Computed values

Within PET-OMat-S (machine-learned potential), monoclinic Ba₁₀Sr₅O₁₃Br₂ (space group C2/m) (near pair) is found to have a pair binding energy (negative = bound) of 0.407 eV.
Within DFT-LDA, Li4TeSeO8 (space group P2221) (remark: doubtful: it includes the strain energy of another functional's geometry) is found to have a ΔEf of -1.71 eV atom⁻¹.
The (001) surface of BaCu2Se2 (space group Pnma) (10.6 Å film) was studied in HSE06 hybrid DFT, where its VBM depth below vacuum equals 3.46 eV.
orthorhombic ordered Sn₀.₂₅Ge₀.₇₅ (space group Cmcm) was studied in r2SCAN meta-GGA, where its ΔEf equals 0.04 eV atom⁻¹.